According to DFT-r2SCAN, a pair made of the C self-interstitial and substitutional Mg on the Si site ($\mathrm{C_{i}}$–$\mathrm{Mg_{Si}}$) in 4H-SiC (P6$_{3}$mc) (4H polytype, charge -1, Cs symmetry, atom: the defect's C, with 1 C, 2 Si and 1 Mg as neighbours) has a largest eigenvalue of the on-site force-constant matrix (all other atoms held fixed) of 83.1 eV/Å², an on-site force constant along the intermediate principal axis (all other atoms fixed) of 13.0 eV/Å² and a lowest eigenvalue of the single-atom Hessian (all other atoms frozen) of 9.68 eV/Å².